DFT results

Compound, System, Method, Effective coordination number of Ba, Mean bond length of Ba [Å], Effective coordination number of Hf, Mean bond length of Hf [Å], Effective coordination number of Zr, Mean bond length of Zr [Å]
polar orthorhombic (Pca21) Hf₀.₅Zr₀.₅O₂ with Ba on 3.12% of the cation sites and compensating vacancies on 1.56% of the O sites, "on a (111) polar-phase template at +2% epitaxial strain, in its own energetically favored orientation, one Zr₁₆Hf₁₅BaO₆₃ quasirandom configuration", r²SCAN+rVV10, 7.0, 2.611, 6.6, 2.138, 6.5, 2.150